Computed values

Formula & System & Method & Remark & Result \\
\hline
cyclic adsorbate cyclo[CCCH2CH2CCCHCH] on an Ir(100) slab & - & rev-vdW-DF2 & this method missed its lab check & formation energy with CH4(g) and H2(g) as reference states 6.83 eV \\
CH3O adsorbed on Rh(211) precovered with 5.6 Cl per nm² & 1.07 nm² cell & rev-vdW-DF2 & this method missed its lab check on clean surfaces & formation energy relative to CH4(g), H2O(g) and H2(g) 1.18 eV; coverage-induced change in adsorption energy from the clean surface (positive if weaker) 0.78 eV \\
NH2NH adsorbed on a (110) molybdenum surface already carrying 2.3 ethylcyclopentadienyl ligands per square nanometer & surface cell area 1.75 nm² & rev-vdW-DF2 & this method missed its lab check on clean surfaces & formation energy with NH3(g) and H2(g) as reference states 0.34 eV \\